First-principles data

Task: estimate the HSE result for C on N's site next to Ca on Al's site in wurtzite AlN [P63mc] (charge -1, spin 1/2, about C3v symmetry, nucleus: Al with 4 N at 1.87 to 1.89 Å, 4.16 Å from the atom with the most spin, mean of 6 alike) (remark: the sign means little, as η is near 1).
Answer: e²qQ/h of ²⁷Al 1.45 MHz and EFG asymmetry parameter η 0.97

Q: What does r²SCAN+rVV10//rev-vdW-DF2 give for dissociation of adsorbed HCHO into HCO* and H* on Al-terminated ZrAl3(110) (D0₂₃ structure) (remark: the same calculation in rev-vdW-DF2 missed its lab check)?
A: The forward activation barrier from the adsorbed reactant is 1.14 eV and the E_TS − E(gas-phase reactant) is -0.81 eV.

Q: What does PBE0-D3(BJ)//ωB97X-D3(BJ) give for the gas-phase dissociative ionization e⁻ + Sc(tBu)Cl2 → Sc(tBu)Cl + Cl⁺ + 2 e⁻ (remark: not checked against measurements)?
A: The 0 K thermochemical threshold energy is 18.27 eV.

Task: estimate the HSE result for Rh_Mg in MgO (magnesia) (charge +2, spin 1/2, about D4h symmetry, nucleus: O with 1 Rh at 1.99 Å and 5 Mg at 2.15 to 2.29 Å, 1.99 Å from the atom with the most spin, mean of 4 alike).
Answer: ¹⁷O Fermi contact term -5.25 MHz, ¹⁷O anisotropic hfi parameter (A∥ − a)/2 -12.4 MHz, nuclear quadrupole coupling constant of ¹⁷O -5.33 MHz, EFG asymmetry parameter η 0.50, spin-up minus spin-down electron count in the atom's Voronoi cell 0.065 electrons and PAW-sphere s spin population of the atom 0.001 electrons

Task: estimate the r²SCAN result for Cd_Ta in N6 Ta5 [P6_3/mcm, hexagonal] (lowest-energy inequivalent site) (remark: not checked against measurements; the ideal crystal is unstable in this method).
Answer: solution energy of Cd relative to bulk Cd and bulk Ta 3.07 eV

Task: estimate the PBE0-D3(BJ)//ωB97X-D3(BJ) result for the gas-phase reaction MoH2Cp2 + SiCl(OSiH3)3 → MoHCp2Cl + SiH(OSiH3)3 (second reactant: a molecular model of a chloride; surface modeled: silica) (remark: not checked against measurements).
Answer: ΔH‡(298 K) relative to separated reactants on the singlet surface 135.1 kJ mol⁻¹

Q: What does r²SCAN give for an O atom (bonded to 1 In and 2 Ga; 3.96 Å from the defect) at interstitial H (charge +1; as a hydroxyl; nearest metals Ga at 2.5 Å, Ga at 2.6 Å, Ga at 2.6 Å, Ga at 3.1 Å and Ga at 3.2 Å) in amorphous phase of In-Ga-Zn-O with 1:4:1 cation stoichiometry (remark: such values missed their lab check; a learned potential made the glass)?
A: The ¹⁷O quadrupolar coupling constant C_Q is 4.43 MHz and the EFG asymmetry parameter η is 0.80.

Q: What does HSE06 on r²SCAN geometries give for a Ga atom (bonded to 4 O; 3.84 Å from the defect) at an O vacancy (charge +2; the missing O was bonded to 3 Ga; nearest metals Ga at 1.8 Å, Ga at 2.3 Å, Ga at 2.4 Å, Ga at 2.5 Å and In at 3.5 Å) in amorphous In-Ga oxide (In:Ga = 1:5) (remark: such values missed their lab check; a learned potential made the glass)?
A: The ⁷¹Ga QCC (C_Q) is -17.4 MHz.

Q: What does HSE06 on r²SCAN geometries give for an O atom (bonded to 1 In and 2 Ga; 2.96 Å from the defect) at interstitial H (charge -1; as a hydroxyl; nearest metals Ga at 2.4 Å, Ga at 2.8 Å, Zn at 2.8 Å, In at 2.9 Å and In at 3.1 Å) in amorphous phase of In-Ga-Zn-O with 2:3:1 cation stoichiometry (remark: such values missed their lab check; a learned potential made the glass; it may ionize in a larger cell; metals trap two of the electrons, and in HSE06 such forms are almost never as stable as charge +1; includes a lasting rearrangement of the glass)?
A: The ¹⁷O quadrupolar coupling constant C_Q is 6.16 MHz.

Task: estimate the HISS result for N on O's site near the interface of amorphous HfO2 on amorphous InGaZn4O7 (1.7 Å into the amorphous HfO2 from interface 2, at a site bonded to 3 Hf, Fermi level at the VBM of amorphous InGaZn4O7, against N2 molecules and O2 molecules) (remark: one site in one model; not checked against measurements).
Answer: formation energy of the defect with charge q = +1 2.45 eV and formation energy of the defect with charge q = 0 5.41 eV

Task: estimate the r²SCAN result for La on Ni's site in Ni3Si [Pm-3m] (rich limits set by the pure elements or spontaneous vacancies, ignoring other compounds) (remark: not checked against measurements).
Answer: dissolution energy of La from bulk La (Ni-rich) 4.46 eV and dissolution energy of La from bulk La (Si-rich) 3.88 eV

Task: estimate the ωB97M-V/SMD//B3LYP-D4 result for the aqueous cleavage of the Ta-O bond of TaO(OH)2-OTaO(OH)2 (a cluster model of Ta2O5) by water (4 further explicit waters, in pure water, hydrolysis) (remark: this method missed its lab check; the metal has fewer neighbors than in many solids, so may react far more easily than its film; the metal may hold too few waters; ωB97M-V's barriers on metals are below measured ones; forms with a further bridge, which can be much lower, were left out).
Answer: gas-phase electronic contribution to the activation free energy at 25 °C 102.7 kJ mol⁻¹, continuum solvation correction ΔΔG_solv to the free-energy barrier at 25 °C -40.4 kJ mol⁻¹, ZPE part of the Gibbs barrier (25 °C) 1.8 kJ mol⁻¹, thermal enthalpy contribution to the Gibbs free energy of activation at 25 °C -3.0 kJ mol⁻¹ and entropic component of the activation free energy (−TΔS, 25 °C) 4.7 kJ mol⁻¹

Q: What does HSE06-D3(BJ)//r²SCAN+rVV10 give for the etch step (*O)SiF3 + F(g) → *O• + SiF4(g) (F• breaking the last Si-O back bond, from the Si side; once the site has reacted with 2 HF) on α-cristobalite SiO2(101) with 4.9 F atoms per nm² (periodic surface cell, 1.63 nm² in area) (remark: this method missed its lab check on barriers; a barrierless path may exist; semilocal DFT tends to lower or remove radicals' barriers)?
A: The barrier height measured from the adsorbed state is 0.40 eV, the transition-state energy vs. reactants at infinite separation is 0.36 eV, the transition-state energy relative to the adsorbed products is 1.24 eV and the overall energy barrier, desorption included (largest energy rise from any state to any later state) is 0.40 eV.

Q: What does rev-vdW-DF2 give for the loss of SiH2 from cyclo[C(CH2CH3)(SiH2)CHCHCHCH](a) to give EtCp(a) + SiH2(a) on CoSi2 (Co/Si-terminated (110) surface) (remark: not checked against measurements)?
A: The ΔE_rxn (species adsorbed separately) is -0.01 eV.

Q: What does LAK on r²SCAN geometries give for InGaZnO4:Sb (R3m) at a doping concentration of 4.9×10²⁰ cm⁻³ (4% of Zn replaced) (Ga and Zn ordered into separate layers, periodic C_1h impurity centers in the neutral charge state, lattice vectors from r2SCAN before doping, SOC off) (remark: not checked against measurements; one dopant per cell can't show mixed charge states)?
A: The number of conduction-band electrons per donor is 1.

Task: estimate the PBEsol on HSE06 geometries result for Ca on Y's site next to Si on Y's site in cubic Y2O3 [Ia-3] (charge -1, spin 1/2, on the Y site with 6 O at a mean 2.28 Å and the Y site with 6 O at a mean 2.28 Å, about C1 symmetry, nucleus: O with 4 Y at 2.22 to 2.37 Å, 2.37 Å from the atom with the most spin) (remark: this charge is never the stable one).
Answer: ¹⁷O Fermi contact term -15.7 MHz, ¹⁷O anisotropic hfi parameter (A∥ − a)/2 -2.49 MHz, nuclear quadrupole coupling constant of ¹⁷O -0.87 MHz and spin-up minus spin-down electron count in the atom's Voronoi cell 0.053 electrons

Q: What does r²SCAN give for cation-codoped polar orthorhombic ZrO2 containing Sc (6.25% of cation sites) and W (3.12% of cation sites) (unstressed, one Zr29Sc2WO64 special quasi-random structure, single-domain, long axis labelled 1, positive 3 along the polarization relative to the fluorite parent phase) (remark: not checked against measurements)?
A: The d33 piezoelectric coefficient is -2.2 pm/V, the d31 piezoelectric coefficient is -6.2 pm/V, the d32 piezoelectric coefficient is -2.9 pm/V, the d15 piezoelectric coefficient is -5.0 pm/V, the d24 piezoelectric coefficient is 8.2 pm/V and the thin-film piezoelectric coefficient d33,f along c, substrate-clamped is -4.64 pm/V.

Q: What does PBE0-D3(BJ) on r²SCAN+rVV10 geometries give for the reaction Si-H + H2 → Si-H + H2 of one molecule with one Si-H bond in non-crystalline SiCN hydrogenated to 21 at.% H (cell formula Si46N32C26H28) (for a single site chosen for its low-energy transition state, bond length 1.49 Å, the Si under attack bound to 1 H, 1 N and 2 C and the departing H to 1 Si) (remark: the glass is a bond-switching model; this glass's gap and easiest reactions may be those of defects)?
A: The calculated zone-centre energy gap of the cell prior to the molecule's arrival is 3.17 eV, the calculated Γ-point band gap of the supercell in the pre-reaction complex is 3.16 eV, the calculated supercell bandgap at the Γ point in the transition state is 2.79 eV and the calculated E_g (supercell, Γ, product state) is 3.16 eV.

Task: estimate the RPBE//rev-vdW-DF2 result for adsorbed HN(CH3)2 on Al-terminated Ni2Al3(10-11) (remark: the same calculation in rev-vdW-DF2 missed its lab check).
Answer: ΔE_ads (negative for stable adsorption) -0.67 eV and E_form (ref. CH4(g), NH3(g), H2(g)) 1.52 eV

Task: estimate the rev-vdW-DF2 result for the band of the C-C stretch of CH bonded to two C and Hf (mixed with the bend of CH bonded to two C and Hf; C-C stretch of CH3 bonded to C; the highest in wavenumber of 4 such; one mode per cell) at the reacting site after the step O-H* + Hf(MeCp)2Me(OMe) → O-Hf(MeCp)2(OMe)* + CH4 on surface-hydroxylated α-Al2O3(0001) with bridge-bonded OH at an areal density of 15.3 nm⁻² (computational cell 1.4 nm² in area) (remark: not checked against measurements; the product may have lower forms).
Answer: surface-normal component of the infrared intensity per cell 0.1 km/mol

Q: What does HSE06 ΔSCF on r²SCAN+rVV10 geometries give for a C atom (bonded to O and Co, and to O of the surface) of intact adsorbed CoCp(CO)2 on clean m-HfO2(-111) (0.76 nm⁻² coverage) (remark: not checked against measurements; less sure, as electrons probably drifted into a level that the hole pulls down)?
A: The core-level C 1s binding-energy shift (relative to C bonded to O and Co in gaseous CoCp(CO)2) is -0.80 eV.

Task: estimate the r²SCAN result for an O atom (bonded to 2 In and 1 Ga; 2.40 Å from the defect) at an O vacancy holding one H (charge -1; as H on metal; the missing O was bonded to 3 In; nearest metals In at 1.8 Å, In at 2.2 Å, In at 2.2 Å, In at 2.9 Å and In at 3.6 Å) in amorphous phase of In-Ga-Zn-O with 10:1:1 cation stoichiometry (remark: such values missed their lab check; a learned potential made the glass; it may ionize in a larger cell; metals trap two of the electrons, and in HSE06 such forms are almost never as stable as charge +1).
Answer: ¹⁷O quadrupolar coupling constant C_Q 3.48 MHz and EFG asymmetry parameter η 0.53

Task: estimate the ωB97M-V/SMD//B3LYP-D4 result for Si–Si bond rupture in aqueous medium with F⁻ as the etching species (silicon represented by the cluster Si(SiH3)(OH)2–SiH3) (microsolvated by 6 extra waters, 1 mol/L etchant, associative route) (remark: this method missed its lab check).
Answer: electronic energy of the pre-reaction complex with respect to the separated reactants -61.8 kJ mol⁻¹, electronic energy of the first transition state (Si-F bond formation) relative to the separated reactants -36.9 kJ mol⁻¹, electronic energy of the first intermediate (adduct) relative to the separated reactants -52.6 kJ mol⁻¹, E_el(TS2, Si–Si breaking) − E_el(separated reactants) -25.3 kJ mol⁻¹, electronic energy change from the isolated reactants to the second intermediate (bond cleaved, center bearing a new group) -35.9 kJ mol⁻¹ and electronic energy of the hydrogen-transfer transition state (TS3) referenced to the infinitely separated reactants -28.2 kJ mol⁻¹

Task: estimate the rev-vdW-DF2 result for the band of the Mo-O stretch of O bonded to C and three Mo (the higher in wavenumber of 2 such; one mode per cell) at the reacting site before the step OMe* → H2C=O* + H* (earlier: OMe is adsorbed alone) on bare Mo(110) (1.1 nm² cell).
Answer: mean length of the bonds involved in the stretch 2.134 Å